Compound	Space group	System	Theory	Result
L12 Ni3Pt	-	-	GGA-PBEsol	bulk modulus 236 GPa
trigonal SnSi2Ge3	P3m1, No. 156	uniaxial strain ∥ [0001]: +2%	GGA-PBEsol	density of states within about 0.2 eV of the Fermi level 0.080 states/eV per atom; energy relative to the unstrained cell 3.772 meV/atom; uniaxial stress, positive in tension 2.459 GPa